* Ba3ScGa2O8 (space group C2/m, no. 12): r²SCAN formation energy -2.73 eV/atom
* V7Ni6 (space group R-3m, no. 166): r²SCAN formation energy -0.17 eV/atom
* Sr2H3B5O11 (space group C2, no. 5): r²SCAN formation energy -2.51 eV/atom
* Cd5GeBr12 (space group C2/m, no. 12): r2SCAN+rVV10 formation energy -0.96 eV/atom